r²SCAN+rVV10 gives a Hf atom (bonded to 4 N, and to 2 O of the surface) of intact adsorbed Hf(NMe2)4 on bare, unpassivated amorphous InGaZnO4 (coverage 0.86 per nm²) (remark: one small patch, and a learned potential made the glass; partly dissociated, with a bond stretched by over 18%) a shortest Hf–N bond length of 2.05 Å, a max. Hf-N bond distance of 2.41 Å, a shortest Hf–O bond length to the surface of 2.03 Å, a Hf-O bond length to surface (max) of 2.27 Å and a z − z(top heavy atom of the adsorbate-free surface) of 0.5 Å. r²SCAN+rVV10 gives a Hf atom (in C12H33HfN4; bonded to 4 N, and to 2 O of the surface) of reacted Hf(NEtMe)4 (turned into C12H33HfN4 (with H from the slab, on O and Zr)) on hydroxylated m-ZrO2(-111) slab with 4.5 bridge-bonded OH per nm² of surface (coverage 0.75 per nm²) (remark: other products may be lower) a shortest Hf–N bond length of 2.09 Å, a max. Hf-N bond distance of 2.47 Å, a shortest Hf–O bond length to the surface of 2.10 Å, a Hf-O bond length to surface (max) of 2.23 Å and a z − z(top heavy atom of the adsorbate-free surface) of 1.6 Å.